First-principles data

| compound | symmetry | case | functional | result |
|---|---|---|---|---|
| Mo$_3$FeN$_4$ | P2/m | [010] axis strained by +3%, remaining dimensions unchanged | RPBE | density of states within about 0.2 eV of the Fermi energy 0.614 states/eV per atom; spin polarisation of the electronic states near the Fermi level -0.39 %; maximum local spin moment 2.869 Bohr magnetons |
| ordered HfPtSe$_{1.5}$S$_{2.5}$ | - | freestanding sheet, biaxial strain ε$_∥$ = +1.5% | r²SCAN+rVV10 | electron affinity 4.80 eV |